DFT results

## Si3N4 on the polar faces of GaN, N atom (bonded to 3 Si at 1.70 to 1.78 Å; 1.8 Å from the defect's centre; 3.7 Å into the amorphous Si3N4 from the interface at the N face (000-1) of GaN) at a Si dangling bond (backed by three N) (charge 0; spin moment 1 μB; 5.1 Å into the amorphous Si3N4 from the interface at the N face (000-1) of GaN) in a stack
HSE06 ΔSCF results
remark: atoms' shifts narrowly missed their lab check; one small model of the interface; the mean of any spin-split line
N 1s core-level shift relative to the same atom in the defect-free structure: -0.05 eV

## Ru2Al3 in I4/mmm, interstitial He, another low site, He next to 1 Al and 1 Ru, 1.14 Å from the nearest ideal Al site
r2SCAN+rVV10 on rescaled r2SCAN geometries results
remark: not checked against measurements
E − E_ref (no ZPE, ref. = most stable site in r2SCAN, with He adjacent to 2 Ru): 0.18 eV

## clean Ge(001)-(2×1), reaction PH3(g) → PH2* + H* (dissociative adsorption; PH2 goes to the B atom and H to the Ge atom) at the two atoms of one dimer (bare Ge and bare B), lateral cell area of 2.56 nm²
transition-state theory on RPBE//r2SCAN+rVV10 results
remark: r2SCAN+rVV10 missed its lab check on barriers
decadic logarithm of the rate per available site in 1/s, from the gas phase over the barrier, at 1 Torr and 400 °C: 1.4
decadic logarithm of the rate per available site in 1/s, from the gas phase over the barrier, at 1 Torr and 500 °C: 1.5
common logarithm of the rate constant in s⁻¹ for the adsorbed reactant to cross the barrier at 300 °C: 6.6
common logarithm of the rate constant in s⁻¹ for the adsorbed reactant to cross the barrier at 400 °C: 7.5
common logarithm of the rate constant in s⁻¹ for the adsorbed reactant to cross the barrier at 500 °C: 8.3

## amorphous InGaZnO_x (In/Ga/Zn molar ratio 1/2/1), Ga atom (bonded to 4 O; to 5 O without the defect; 2.10 Å from the defect) at an O vacancy (charge +2; the missing O was bonded to 2 Ga and 2 Zn; nearest metals Ga at 2.1 Å, Zn at 2.2 Å, Zn at 2.5 Å, Ga at 2.6 Å and Ga at 3.4 Å)
r²SCAN results
remark: not checked against measurements; a learned potential made the glass; without the cell's charged background, about 0.2 eV higher per unit of positive charge; with the core hole its sign may differ
Ga 1s XPS binding energy shift (initial-state approximation) referenced to the mean of all Ga sites in the defect-free film: 0.38 eV
defect-induced initial-state shift in the Ga 1s binding energy of the same atom: 0.70 eV